Simulation summary

Formula & Symmetry & Theory & Remark & mh* (harmonic average over directions) [m₀] \\
\hline
GeSi2O6 & C2 & PBEsol & doubtful & 3.464 \\